First-principles data

| Formula | Space group | Case | Theory | Mean transverse strain ε_trans [%] |
|---|---|---|---|---|
| LuVS₄ | I4₁/amd, #141 | -1% uniaxial strain along [110] | r²SCAN | 0.401 |
| anatase titania | I4₁/amd, #141 | -1% uniaxial strain along [001] | LDA | 0.283 |
| TaNbTiN₃ | P-6m2, #187 | +1% uniaxial strain along [11-20] | GGA-PBE | -0.221 |
| tetragonal tungstic oxide | P4/nmm, #129 | +0.75% uniaxial strain along [001] | GGA-PBEsol | -0.129 |
| wurtzite cuprous iodide | - | -0.8% uniaxial strain along [0001] | GGA-PBE | 0.207 |
| Pb₃SiGe₄ | P3m1, #156 | -0.75% uniaxial strain along [1-100] | GGA-PBEsol | 0.193 |
| hexagonal nickel monosulfide | - | -1% uniaxial strain along [1-100] | GGA-PBEsol | 0.419 |
| zhangpeishanite (BaFCl) | - | -0.5% uniaxial strain along [110] | GGA-PBE | 0.158 |